DFT results

## Ca3Pt4Cd8 in #225
r²SCAN results
bulk modulus: 87 GPa

## CsCrF4 in #189
r2SCAN+U results
bulk modulus: 36 GPa

## YNiGa4 in #63
r²SCAN results
bulk modulus: 98 GPa

## SmThPo6 in #38
r2SCAN+D4 results
bulk modulus: 38 GPa